Simulation summary

compound  case  theory  remark  result
clean (111) facet of Cu  reaction Mo(MeCp)(CO)2(NO) → Mo(MeCp)(CO)(NO)* + CO* (Mo(MeCp)(CO)2(NO) = dicarbonyl(methylcyclopentadienyl)(nitrosyl)molybdenum), 0.88 nm² cell  RPBE//r2SCAN+rVV10  not checked against measurements  reaction energy before product desorption, relative to the separated reactants 0.69 eV
cyclo[C(CHCH)CHCHCHCH]_ads → cyclo[C(CHCH)CCHCHCH]_ads + H_ads at the iridium (211) surface  -  RPBE//rev-vdW-DF2  not checked against measurements  reaction energy at infinite separation of the adsorbed species 0.15 eV
decomposition of surface-bound CHNH2 to surface-bound CNH2 and hydrogen adatom on Mo(111)  -  optB88-vdW//rev-vdW-DF2  not checked against measurements  reaction energy at infinite separation of the adsorbed species -0.58 eV
the reaction acac* → CH3CCHC(CH3)O* + O* on Al-terminated RuAl(100)  acac: acetylacetonate  rev-vdW-DF2  not checked against measurements  reaction energy at infinite separation of the adsorbed species -0.13 eV
amorphous HfO2 with 6.7 OH per nm²  reaction C4H10O3P* + H2O → BuPO3H2 + OH* at a full inhibitor layer of butylphosphonic acid (bound by BuPO3H2 + OH* → PC4H10O3* + H2O; 3.3 per nm²), 1.19 nm² cell  HSE06-D3(BJ)//r2SCAN+rVV10  r2SCAN+rVV10 missed its lab check on layers' densities and losses; one patch of a glass that a learned potential made  reaction energy before product desorption, relative to the separated reactants 0.04 eV; energy of the separated products relative to the separated reactants 2.34 eV; by-product desorption energy 2.30 eV
the reaction Hdmpd* → dmpd* + H* on Ru(0001)  Hdmpd: 2,4-dimethyl-1,3-pentadiene, dmpd: 2,4-dimethylpentadienyl  r2SCAN+rVV10//rev-vdW-DF2  not checked against measurements  reaction energy at infinite separation of the adsorbed species -0.64 eV
clean (110) facet of W  reaction Mo(MeCp)(CO)2(NO) → O* + C8H7MoNO2* (Mo(MeCp)(CO)2(NO) = dicarbonyl(methylcyclopentadienyl)(nitrosyl)molybdenum) at a full inhibitor layer of bis(dimethylamino)dimethylsilane (bound by SiMe2(NMe2)2 → SiC4H12N* + C2H6N*; 1.3 per nm²), 1.48 nm² cell  optB88-vdW//r2SCAN+rVV10  not checked against measurements; a spectator ligand has slipped on or left its metal; the inhibitors move aside, over an unknown barrier  reaction energy before product desorption, relative to the separated reactants -3.53 eV
elementary step SiH3CH3* + * → CH3* + SiH3* on Si-terminated TiSi2(111) in the C54 phase  -  rev-vdW-DF2  not checked against measurements  reaction energy at infinite separation of the adsorbed species 0.06 eV
a-SiO2 (4.1 OH/nm²)  reaction [C2H3O2]* + Hf(NO3)4 → NO3* + [C2H3O2]Hf(NO3)3 at a full inhibitor layer of acetic acid (bound by AcOH + OH* → C2H3O2* + H2O; 3.4 per nm²), 1.45 nm² cell  HSE06-D3(BJ)//r2SCAN+rVV10  not checked against measurements; one patch of a glass that a learned potential made; the slab has a lower form  reaction energy before product desorption, relative to the separated reactants -0.69 eV; energy of the separated products relative to the separated reactants 0.36 eV
the reaction H2* + Cl* → HCl* + H* on Al/Ni-terminated NiAl(110) precovered with 8.5 Cl per nm²  0.94 nm² cell  RPBE//rev-vdW-DF2  not checked against measurements  reaction energy at infinite separation of the adsorbed species -0.08 eV
TiN(111) surface with 1 ML of NH at the lattice positions of the next N layer  reaction N-H* + MoO2Cl2 → N-MoOCl2(OH)*, 0.93 nm² cell  RPBE//r2SCAN+rVV10  not checked against measurements  energy change from isolated reactants to adsorbed products, surface annealed 0.17 eV
the reaction Ir(EtCp)(cod)* → Ir(EtCp)* + cod* on Si-terminated IrSi(011) (axes b < a < c)  cod: 1,5-cyclooctadiene  r2SCAN+rVV10//rev-vdW-DF2  this method puts whole depositions too far uphill  reaction energy at infinite separation of the adsorbed species -2.68 eV
the reaction SiH3SiH2* → SiH3* + SiH2* on Si-terminated tetragonal WSi2(112)  -  r2SCAN+rVV10//rev-vdW-DF2  not checked against measurements  reaction energy at infinite separation of the adsorbed species -0.67 eV
the reaction CH3NH* → CH3N* + H* on Ni/Si-terminated NiSi(111)  -  r2SCAN+rVV10//rev-vdW-DF2  not checked against measurements  reaction energy at infinite separation of the adsorbed species -0.36 eV
reaction TaCp(CO)* → Ta(CO)* + (Cp)* on Al-terminated Al3Ta(110)  -  r2SCAN+rVV10//rev-vdW-DF2  this method puts whole depositions too far uphill  reaction energy at infinite separation of the adsorbed species 2.29 eV
amorphous Si3N4 with 4.3×10¹⁴ cm⁻² NH2 and 4.3×10¹⁴ cm⁻² NH  reaction N-H* + Ge2H6 → N-GeH2(GeH3)* + H2, 1.16 nm² cell  r2SCAN+rVV10  not checked against measurements; its edge-sharing tetrahedra may be unusually reactive; one patch of a glass that a learned potential made; the slab has a lower form  reaction energy before product desorption, relative to the separated reactants -0.15 eV; energy of the separated products relative to the separated reactants -0.04 eV; by-product desorption energy 0.11 eV